Calculated properties

r²SCAN+SOC run on SnTiSe4 [P2/m], 2D form, 1 layer thick (remark: doubtful: it includes the strain energy of another functional's geometry) finished: cleavage energy = 0.0 J/m2